DFT results

Q: What does r2SCAN give for Hg replacing Hf ($\mathrm{Hg_{Hf}}$) in monoclinic HfO$_2$ [P2$_1$/c] (total magnetization (μB): 1 for q = -3, 0 for q = -4, metastable minimum for q = -3) (remark: one charge is never the lowest (negative U); it has rearranged away from the named sites; the host also self-traps holes; such values missed their lab check)?
A: The emission FWHM at 0 K for hole capture in charge state -4 is 0.44 eV.

Q: What does DD-r2SCAN give for Sb replacing Si ($\mathrm{Sb_{Si}}$) in β-Si$_3$N$_4$ (total magnetization (μB): 0 for q = +1, 1 for q = 0) (remark: one charge is never the lowest (negative U); such values missed their lab check)?
A: The free-to-bound emission linewidth at 0 K (electron capture in charge state +1) is 0.55 eV and the emission FWHM at 0 K for hole capture in charge state 0 is 0.62 eV.